According to PBEsol ΔSCF on r2SCAN+rVV10 geometries, a C atom (in C16H42N4Zr; bonded to 2 H, N and C; one of 8 alike) of reacted Zr(NEt2)4 (turned into C16H42N4Zr (with H2 from the slab, on O)) on low-cristobalite SiO2 (101) facet terminated by single silanols at 4.9/nm² (coverage 0.61 × 10¹⁴ cm⁻²) (remark: not checked against measurements; other products may be lower) has a core-level C 1s binding-energy shift (relative to C bonded to 2 H, N and C in gaseous Zr(NEt2)4, a mean over 8 such atoms) of 0.87 eV.